Sc2SnAs in R-3m
functional: optB88-vdW
electronic DOS in a window of about ±0.4 eV centered on the Fermi energy: 0.393 states/eV per atom

cubic CuNi4La in F-43m, no. 216, Cu-site Cd (Cd_{Cu}), 1 in 4
functional: DFT-HSE06
electronic DOS in a window of about ±0.4 eV centered on the Fermi energy: 0.527 states/eV per atom

monoclinic Ti6Zr2Si7Ge in Cm, no. 8, neutral Zr-on-Ti antisite defect (Zr_{Ti}) (site 5 of 5), 32-atom cell
functional: DFT-r2SCAN
electronic DOS in a window of about ±0.4 eV centered on the Fermi energy: 0.356 states/eV per atom

tetragonal SnAg6Sb in P4/mmm, no. 123
functional: DFT (LDA)
remark: doubtful
electronic DOS in a window of about ±0.4 eV centered on the Fermi energy: 0.278 states/eV per atom